Computed values

r²SCAN run on cubic Cu6SnMoS8 (space group #216) finished: volume = 19.6 Å³ per atom
rVV10 run on orthorhombic carbon diselenide (space group #60) finished: volume = 28.6 Å³ per atom
CHGNet 0.3.0 (machine-learned potential) run on Al2Te3 (space group Imm2) finished: volume = 33.2 Å³ per atom
Stillinger-Weber (force field) run on Hg5ZnS4TeSe (space group Pm) finished: volume = 26.0 Å³ per atom
SevenNet-0 (machine-learned potential) run on tetragonal Pt4Zn3Al (space group #139) finished: volume = 14.8 Å³ per atom
r²SCAN run on orthorhombic Rb2K2Pb2SnSi (space group #38) finished: volume = 41.7 Å³ per atom
SevenNet-l3i5 (machine-learned potential) run on monoclinic Ca4SnGeS6 (space group #12) finished: volume = 23.4 Å³ per atom
r²SCAN+D3(BJ) run on O (space group Cmme) finished: volume = 11.8 Å³ per atom
MACE-MPA-0 (machine-learned potential) run on cubic Ca3RhO6 (space group #225) finished: volume = 13.8 Å³ per atom
r²SCAN+rVV10 run on tetragonal Ca2Li2STeF2 (space group #99) finished: volume = 17.5 Å³ per atom
HSE06 run on CsRbTeSe (space group P3m1) finished: volume = 47.1 Å³ per atom
PET-OMat-S (machine-learned potential) run on monoclinic ZrNb4N5 (space group #12) finished: volume = 11.3 Å³ per atom